Task: estimate the SevenNet-l3i5 (machine-learned potential) result for Li4Fe4PAs3 (Amm2, orthorhombic).
Answer: ΔHf -0.53 eV per atom

Q: What does PBE give for RuNiGe2 (P2_1, monoclinic)?
A: The ΔHf is -0.22 eV per atom.

Q: What does r2SCAN give for Ag5HgSn2 (Pm, monoclinic)?
A: The ΔHf is 0.06 eV per atom.

Task: estimate the PBEsol result for CuZnO2 (P3m1, trigonal).
Answer: ΔHf -0.94 eV per atom